Computed values

Task: estimate the DFT (r2SCAN) result for ordered Ni2Ge0.5Si0.5 (P-6m2).
Answer: bulk modulus 212 GPa